Computed values

Within DFT-r2SCAN, ordered In0.8Al0.2P [Imm2, no. 44] is found to have a mass per unit volume of 4.329 g/cc, a mean NN distance of 2.480 angstrom, a cell length a of 4.110 angstrom, a b of 20.58 angstrom, a length of lattice vector c of 5.815 angstrom and a mean interatomic distance between indium and its 4 nearest neighbouring atoms of 2.551 angstrom.